Computed values

Compound  Space group  System  Functional  Remark  Result
reaction Ir(cod)(Cp)* + O* → Ir(Cp)* + cyclo[CH(O)CH2CH2CHCHCH2CH2CH]* on Ir(111)  -  cod: 1,5-cyclooctadiene  optB88-vdW//rev-vdW-DF2  the same calculation in rev-vdW-DF2 missed its lab check; the path may rise further; only an estimate, as no saddle converged  activation energy E$_{a}$ (reference: reactants adsorbed separately) 0.08 eV
gaseous Mo(PhEt)(CO)  -  name: carbonyl(ethylbenzene)molybdenum  ωB97M-V//ωB97X-D3(BJ)  not checked against measurements  vertical IE 6.34 eV; adiabatic ionization energy 6.13 eV; vertical electron affinity EA_v 0.37 eV; electron affinity E(optimized neutral) − E(optimized anion) 0.61 eV; VDE of the anion 0.90 eV
one Ta-for-Al substitution 4.7 Å deep in θ-CuAl$_{2}$(001) with Al termination  -  -  r²SCAN+rVV10 on rescaled rev-vdW-DF2 geometries  the same calculation in rev-vdW-DF2 missed its lab check on pure metals  substitution energy of Ta for Al relative to bulk Ta and bulk Al 0.36 eV
O absorbed interstitially just beneath the Al$_{3}$Sc(111) surface with Al/Sc termination  -  the most weakly bound atom of an adsorbed layer of 10.3 O atoms/nm² (9 per cell), with the others left on the surface, most stable site 2.15 to 4.3 Å deep  r²SCAN+rVV10 on rescaled rev-vdW-DF2 geometries  the same calculation in rev-vdW-DF2 missed its lab check on pure metals; the layer reconstructs the surface, and other reconstructions may be lower  E$_{rel}$ with respect to O_ads 1.28 eV
an O vacancy in amorphous InGaZnO4 of low density (4.75 g/cm³)  -  168-atom sample no. 7  HSE06 + transition-state theory with r²SCAN prefactors  a learned potential made the glass; not checked against measurements  effective activation energy of defect diffusion, charge state +2, 100 to 400 °C 1.64 eV; base-10 logarithm of the diffusivity prefactor D$_{0}$ in cm²/s in the +2 charge state, 100–400 °C -3.1
Si$_{30}$B$_{8}$O$_{72}$ glass (a borosilicate with cation ratio B:Si = 4:15)  -  reaction B-O + HF → B-F + H-O of one molecule with one B-O bond, at one 1.36 Å bond picked as typical, with the attacked B bonded to 3 O, and the leaving O to 1 B and 1 Si at an angle of 143° to the bond, with the molecule beside it, before it reacts  r²SCAN+rVV10  the glass is a bond-switching model  internuclear distance r between the attacked boron and the leaving oxygen 1.35 angstrom; B–F distance (attacked atom to the molecule's F) 3.07 angstrom; distance d(F–H) between the molecule's F and the H being transferred 0.94 angstrom; leaving O–transferred H separation 3.16 angstrom
gaseous Fe(CO)3(NCMe)  -  name: (acetonitrile)tricarbonyliron  PBE0-D3(BJ)//ωB97X-D3(BJ)  not checked against measurements  vertical IE 6.85 eV; vertical electron affinity EA_v 0.42 eV; electron affinity E(optimized neutral) − E(optimized anion) 0.87 eV; VDE of the anion 1.25 eV
gaseous B(GeH3)Cl2  -  name: dichloro(germyl)borane  ωB97X-D3(BJ)  -  Hirshfeld partial charge on boron 0.08 e; Hirshfeld charge on the germyl ligand 0.03 e; Hirshfeld atomic charge of each Cl -0.05 e
corundum (Al$_{2}$O$_{3}$)  -  point defect Cd$_{\mathrm{Al}}$, charge -1, no free-carrier scattering, 1e20 defects/cm³, averaged over directions  HSE06 (partly with r²SCAN force constants) + T-matrix and Boltzmann transport  the same calculation in r2SCAN missed its lab check on dopants that give free carriers; the defect's scattering is probably a little low; may not be converged in the phonon mesh  k$_{L}$ (T = 300 K, boundary scattering length 20 nm) 10.6 W m-1 K-1; k$_{L}$ (T = 300 K, boundary scattering length 100 nm) 16.0 W m-1 K-1; k$_{L}$ (T = 300 K, boundary scattering length 1000 nm) 22.3 W m-1 K-1
amorphous ternary oxide containing indium and gallium in a mole ratio of 1 to 1  -  In atom (bonded to 6 O; 2.73 Å from the defect) at interstitial H (charge +1; as a hydroxyl; nearest metals In at 2.7 Å, In at 2.7 Å, In at 2.7 Å, Ga at 3.0 Å and In at 3.3 Å)  r2SCAN meta-GGA  such values missed their lab check, which had only other elements; a learned potential made the glass  ¹¹⁵In quadrupole coupling C_Q (eQV_zz/h) 146 MHz; asymmetry parameter of the nuclear quadrupole interaction 0.48
amorphous Si$_{3}$N$_{4}$ film surface with NH$_{2}$ and NH site densities of 4.3 and 4.3 nm⁻², respectively  -  reaction [C2H3O2]* + MoF6 → F* + [C2H3O2]MoF5 at a full inhibitor layer of acetic acid (bound by AcOH + NH2* → C2H3O2* + NH3; 4.3 per nm²), less one molecule per cell,, 1.16 nm² cell  r²SCAN+rVV10  not checked against measurements; a higher saddle may lie on the way; an unconfirmed saddle; its edge-sharing tetrahedra may be unusually reactive; one patch of a glass that a learned potential made; the slab has a lower form  ΔE‡ relative to the separated reactants 0.52 eV; activation barrier relative to the adsorbed state 1.42 eV
In-Ga-Zn oxide (amorphous, 1:4:1 metal atomic ratio)  -  Ga atom (bonded to 4 O at 1.85 to 1.89 Å), defect-free, quenched sample 2  r²SCAN with semicore states  such values missed their lab check; a learned potential made the glass  C_Q(⁷¹Ga) -8.8 MHz
gaseous SeCl(NCO)  -  name: chloro(isocyanato)selenium  ωB97M-V without VV10//ωB97X-D3(BJ)  not checked against measurements  static isotropic electronic polarizability α$_{iso}$ 9.31 Å³
AlSb  -  point defect As$_{\mathrm{i}}$  r²SCAN+rVV10  -  Q$_{Bader}$(As), q = +1 -0.82 e; Q$_{Bader}$(As), q = 0 -1.37 e; Q$_{Bader}$(As), q = -1 -1.53 e
elementary step MoOCl* + * → MoO* + Cl* on tetragonal MoSi$_{2}$(112) with Si termination  -  -  r²SCAN+rVV10//rev-vdW-DF2  the same calculation in rev-vdW-DF2 missed its lab check  reaction barrier measured from the adsorbed reactant 0.86 eV
Ta(NH$_{3}$)Br$_{4}$ adsorbed on the N-terminated (10$\bar{1}$1) surface of ε-TaN  -  -  RPBE//rev-vdW-DF2  the same calculation in rev-vdW-DF2 missed its lab check; some starts fell apart, so it may be short-lived  formation energy w.r.t. Ta(s) + HBr(g) + NH$_{3}$(g) + H$_{2}$(g) -6.20 eV
Y$_{3}$Cu$_{4}$Si$_{4}$  No. 71  r2SCAN structure, axes a < b < c  LAK  -  areal ballistic conductance for transport normal to the (111) plane 0.291 ×10¹⁵ S/m²
reaction Ru(chd)(CO)2* → Ru(CO)2* + chd* on Ru(0001)  -  chd: 1,3-cyclohexadiene  harmonic transition-state theory on r²SCAN+rVV10//rev-vdW-DF2  the same calculation in rev-vdW-DF2 missed its lab check on barriers; DFT didn't follow the whole path; the saddle is mainly another motion than the bond's breaking  log10(k$_{1}$/s⁻¹), forward step, T = 200 °C -0.6; log10(k$_{1}$/s⁻¹), forward step, T = 300 °C 2.0; log10(k$_{1}$/s⁻¹), forward step, T = 400 °C 3.7; log₁₀(k_−1/s⁻¹), reverse step, per site with θ = 1 for each reacting adsorbate, T = 300 °C -1.3
anatase TiO$_{2}$ with 4 Ti replaced by Ge in a supercell of 8 formula units  -  one quasi-random cell, stress-free  HSE06 on r²SCAN+rVV10 geometries  the same calculation in r2SCAN+rVV10 missed its lab check; these methods wrongly put other TiO2 phases below rutile  ΔE vs. rutile 28.6 meV per formula unit
unterminated Ru(0001) versus AlN(0001) bearing three NH$_{2}$ and one NH$_{3}$ per four top-layer Al atoms (one on each atom)  -  initial uptake of dicarbonyl(cyclopentadienyl)(ethyl)ruthenium with no inhibitor, precursor at 10 Pa  transition-state theory on r²SCAN+rVV10 (no better than guessing on published processes)  this method missed its lab check on sticking probabilities; first steps on ideal surfaces, not a film's selectivity; this approach missed its lab check on selectivity; uptake on AlN may be too low; uptake on Ru(0001) may be too high  log10(R_Ru(0001)/R_AlN) for uptake at 150 °C 23.6; log10(R_Ru(0001)/R_AlN) for uptake at 250 °C 19.8; log10(R_Ru(0001)/R_AlN) for uptake at 350 °C 17.3
alpha-quartz SiO$_{2}$  -  (Ga$_{\mathrm{Si}}$ + H$_{\mathrm{i}}$) complex, net spin 1 μB at charge +1 and 0 μB at charge 0  HSE06 hybrid DFT  from an extrapolated curve; such values missed their lab check  ΔE$_{rel}$ at q = +1, initial geometry q = 0 0.99 eV; Huang-Rhys parameter for charge state +1, from the relaxed geometry of charge state 0 22
Ru_i in amorphous Si$_{2}$N$_{2}$O  -  charge +1, mean over cells' lowest sites  r2SCAN meta-GGA  a learned potential made the glass; the guest binds to a flaw of the glass in some cells  net atomic charge of Ru from Bader analysis 0.30 e; net spin moment 1 μB
the gas-phase reaction Sn(MeCp)2 → Sn(MeCp) + MeCp  -  -  ωB97M-V//PBE0-D3(BJ)  not checked against measurements  enthalpy of bond dissociation at 298 K 257.2 kJ mol⁻¹; reaction Gibbs energy, Δ$_{r}$G, at T = 298 K and p = 1 bar 195 kJ mol⁻¹; reaction Gibbs energy, Δ$_{r}$G, at T = 500 K and p = 1 bar 152 kJ mol⁻¹; reaction Gibbs energy, Δ$_{r}$G, at T = 700 K and p = 1 bar 109 kJ mol⁻¹
In-Ga-Zn oxide (amorphous, 1:1:2 metal atomic ratio)  -  O atom (bonded to 2 In and 1 Ga at 1.84 to 2.06 Å), defect-free, quenched sample 2  HSE06 on r²SCAN geometries  such values missed their lab check; a learned potential made the glass  C_Q(¹⁷O) 6.54 MHz